Calculated properties

According to PBEsol on HSE06 geometries, a zirconium–sulfur defect pair (Zr(Si)–S(O)) in quartz (silica) [P3₂21] (charge +1, spin 1/2, about C1 symmetry, nucleus: S with 1 Si at 2.13 Å and 1 Zr at 2.75 Å, part of the defect and with the most spin) has a quadrupole coupling constant (QCC) eQV_zz/h for sulfur-33 of -36.1 MHz and a spin density integrated over the atom's Voronoi cell of 0.807 electrons. According to HSE, S on C's site next to S on C's site in 4H-SiC [P63mc] (4H polytype, charge +1, spin 1/2, on the hexagonal site of C and the quasi-cubic site of C, about Cs symmetry, nucleus: S with 4 Si at 2.17 to 2.55 Å, part of the defect, 3.36 Å from the atom with the most spin) has a quadrupole coupling constant (QCC) eQV_zz/h for sulfur-33 of 10.9 MHz, an asymmetry parameter η of 0.01, a spin density integrated over the atom's Voronoi cell of 0.002 electrons and a s-orbital spin population in the atom's PAW sphere of 0.001 electrons. According to DD-PBE0 on HSE06 geometries, a vacancy–sulfur defect pair (V(Al)–S(N)) in w-aluminum nitride (charge 0, spin 1, about Cs symmetry, nucleus: S with 3 Al at 2.25 Å, part of the defect, 2.98 Å from the atom with the most spin) has a quadrupole coupling constant (QCC) eQV_zz/h for sulfur-33 of 2.81 MHz and a spin density integrated over the atom's Voronoi cell of 0.087 electrons.